{"compound": "BH4Li phase III", "system": "element: Li", "method": "BSE on r²SCAN", "BSE core-exciton binding energy of the first Li K-edge peak [eV]": 1.7, "Li K-edge XLD [Mb]": 9.84}